DFT results

compound & case & functional & remark & result \\
\hline
amorphous In-Ga-Zn oxide (In:Ga:Zn = 2:1:3) & O atom (of a hydroxyl; neighbours Zn at 2.01 Å (which has 4 O), Zn at 2.02 Å (4 O), Zn at 2.04 Å (4 O); H at 0.979 Å; 0.98 Å from the defect) at interstitial H (charge +1; as a hydroxyl; nearest metals Zn at 2.5 Å, Zn at 2.5 Å, In at 2.7 Å, Zn at 2.7 Å and In at 3.0 Å), 1 eV broadening, energy scale calibrated to ZnO's measured peak & r2SCAN with a full core hole & not checked against measurements; a learned potential made the glass & O K-edge σ$_{abs}$ at peak 1 of 2 1.51 Mb; absolute height of the 2nd of 2 peaks in the oxygen K-edge absorption spectrum 1.55 Mb \\
amorphous oxide with a metal composition of In:Ga:Zn = 5:1:6 & O atom (neighbours Zn at 1.82 Å (which has 3 O), In at 2.09 Å (5 O), In at 2.10 Å (5 O)), defect-free, quenched sample 5, 1 eV broadening, energy scale calibrated to ZnO's measured peak & r2SCAN with a full core hole & not checked against measurements; a learned potential made the glass & O K-edge σ$_{abs}$ at peak 1 of 3 1.06 Mb; absolute height of the 2nd of 3 peaks in the oxygen K-edge absorption spectrum 0.60 Mb; oxygen K-edge X-ray absorption cross section at peak 3 of 3 0.46 Mb \\
amorphous oxide with a metal composition of In:Ga:Zn = 4:1:1 & O atom (neighbours Zn at 1.97 Å (which has 5 O), In at 2.05 Å (5 O), In at 2.13 Å (6 O)), defect-free, quenched sample 7, 1 eV broadening, energy scale calibrated to ZnO's measured peak & r2SCAN with a full core hole & not checked against measurements; a learned potential made the glass & O K-edge σ$_{abs}$ at peak 1 of 3 0.95 Mb; absolute height of the 2nd of 3 peaks in the oxygen K-edge absorption spectrum 0.70 Mb; oxygen K-edge X-ray absorption cross section at peak 3 of 3 0.39 Mb \\
Ga-Zn-O in the amorphous phase (Ga:Zn at. ratio 5:1) & O atom (neighbours Ga at 1.85 Å (which has 4 O), Ga at 1.93 Å (5 O), Ga at 1.98 Å (5 O)), defect-free, quenched sample 1, 1 eV broadening, energy scale calibrated to ZnO's measured peak & LAK with a full core hole on r2SCAN geometries & not checked against measurements; a learned potential made the glass & O K-edge σ$_{abs}$ at peak 1 of 5 1.08 Mb; absolute height of the 2nd of 5 peaks in the oxygen K-edge absorption spectrum 0.93 Mb; oxygen K-edge X-ray absorption cross section at peak 3 of 5 0.52 Mb; oxygen K-edge X-ray absorption cross section at peak 4 of 5 0.49 Mb; oxygen K-edge X-ray absorption cross section at peak 5 of 5 0.47 Mb \\
Ga-Zn-O in the amorphous phase (Ga:Zn at. ratio 1:1) & O atom (neighbours Ga at 1.83 Å (which has 4 O), Zn at 1.87 Å (4 O), Zn at 1.91 Å (4 O)), defect-free, quenched sample 3, 1 eV broadening, energy scale calibrated to ZnO's measured peak & r2SCAN with half a core hole & not checked against measurements; a learned potential made the glass & O K-edge σ$_{abs}$ at peak 1 of 3 1.27 Mb; absolute height of the 2nd of 3 peaks in the oxygen K-edge absorption spectrum 0.83 Mb; oxygen K-edge X-ray absorption cross section at peak 3 of 3 0.47 Mb \\
In-Zn-O in the amorphous phase (In:Zn at. ratio 2:1) & O atom (neighbours Zn at 1.98 Å (which has 4 O), In at 2.07 Å (6 O), In at 2.25 Å (6 O)), defect-free, quenched sample 7, 1 eV broadening, energy scale calibrated to ZnO's measured peak & r2SCAN with a full core hole & not checked against measurements; a learned potential made the glass & O K-edge σ$_{abs}$ at peak 1 of 3 0.94 Mb; absolute height of the 2nd of 3 peaks in the oxygen K-edge absorption spectrum 0.79 Mb; oxygen K-edge X-ray absorption cross section at peak 3 of 3 0.81 Mb \\
a-InGaZnO$_{4}$ at a low density of 4.75 g/cm³ & O atom (neighbours Zn at 1.92 Å (which has 4 O), In at 2.04 Å (4 O), In at 2.11 Å (5 O); 3.0 Å from the defect) at an O vacancy (charge 0; the missing O was bonded to 2 In and 1 Ga; nearest metals Ga at 1.6 Å, In at 1.8 Å, In at 2.4 Å, Ga at 3.4 Å and In at 3.6 Å), 1 eV broadening, energy scale calibrated to ZnO's measured peak & LAK with a full core hole on r2SCAN geometries & not checked against measurements; a learned potential made the glass & O K-edge σ$_{abs}$ at peak 1 of 3 0.94 Mb; absolute height of the 2nd of 3 peaks in the oxygen K-edge absorption spectrum 0.63 Mb; oxygen K-edge X-ray absorption cross section at peak 3 of 3 0.38 Mb \\
In-Zn-O in the amorphous phase (In:Zn at. ratio 1:5) & O atom (neighbours Zn at 1.92 Å (which has 4 O), Zn at 1.95 Å (3 O), Zn at 2.04 Å (4 O), Zn at 2.08 Å (4 O); 3.32 Å from the defect) at an O vacancy (charge 0; the missing O was bonded to 1 In and 3 Zn; nearest metals Zn at 1.7 Å, In at 1.8 Å, Zn at 2.1 Å, Zn at 2.2 Å and Zn at 3.2 Å), 1 eV broadening, energy scale calibrated to ZnO's measured peak & r2SCAN with a full core hole & not checked against measurements; a learned potential made the glass; includes a lasting rearrangement of the glass & O K-edge σ$_{abs}$ at peak 1 of 2 1.01 Mb; absolute height of the 2nd of 2 peaks in the oxygen K-edge absorption spectrum 0.50 Mb \\
amorphous oxide with a metal composition of In:Ga:Zn = 1:1:2 & O atom (neighbours Ga at 1.88 Å (which has 4 O), Zn at 1.97 Å (4 O), Zn at 1.99 Å (4 O), Zn at 2.13 Å (5 O)), defect-free, quenched sample 8, 1 eV broadening, energy scale calibrated to ZnO's measured peak & r2SCAN with a full core hole & not checked against measurements; a learned potential made the glass & O K-edge σ$_{abs}$ at peak 1 of 3 1.36 Mb; absolute height of the 2nd of 3 peaks in the oxygen K-edge absorption spectrum 0.81 Mb; oxygen K-edge X-ray absorption cross section at peak 3 of 3 0.48 Mb \\
In-Ga-O in the amorphous phase (In:Ga at. ratio 3:1) & O atom (of a hydroxyl; neighbours Ga at 2.08 Å (which has 6 O), In at 2.14 Å (5 O), Ga at 2.16 Å (5 O); H at 0.992 Å; 0.99 Å from the defect) at interstitial H (charge +1; as a hydroxyl; nearest metals In at 2.6 Å, Ga at 2.6 Å, Ga at 2.7 Å, In at 2.9 Å and In at 2.9 Å), 1 eV broadening, energy scale calibrated to ZnO's measured peak & r2SCAN with half a core hole & not checked against measurements; a learned potential made the glass & O K-edge σ$_{abs}$ at peak 1 of 4 1.00 Mb; absolute height of the 2nd of 4 peaks in the oxygen K-edge absorption spectrum 1.12 Mb; oxygen K-edge X-ray absorption cross section at peak 3 of 4 1.47 Mb; oxygen K-edge X-ray absorption cross section at peak 4 of 4 0.59 Mb \\
amorphous oxide with a metal composition of In:Ga:Zn = 1:2:1 & O atom (neighbours Zn at 1.99 Å (which has 4 O), In at 2.16 Å (6 O), Ga at 2.18 Å (5 O), In at 2.23 Å (6 O)), defect-free, quenched sample 5, 1 eV broadening, energy scale calibrated to ZnO's measured peak & LAK with a full core hole on r2SCAN geometries & not checked against measurements; a learned potential made the glass & O K-edge σ$_{abs}$ at peak 1 of 2 1.01 Mb; absolute height of the 2nd of 2 peaks in the oxygen K-edge absorption spectrum 0.73 Mb \\
In-Ga-O in the amorphous phase (In:Ga at. ratio 1:2) & O atom (neighbours Ga at 1.83 Å (which has 4 O), Ga at 1.93 Å (5 O), In at 2.11 Å (5 O)), defect-free, quenched sample 7, 1 eV broadening, energy scale calibrated to ZnO's measured peak & r2SCAN with a full core hole & not checked against measurements; a learned potential made the glass & O K-edge σ$_{abs}$ at peak 1 of 4 1.18 Mb; absolute height of the 2nd of 4 peaks in the oxygen K-edge absorption spectrum 0.77 Mb; oxygen K-edge X-ray absorption cross section at peak 3 of 4 0.82 Mb; oxygen K-edge X-ray absorption cross section at peak 4 of 4 0.46 Mb \\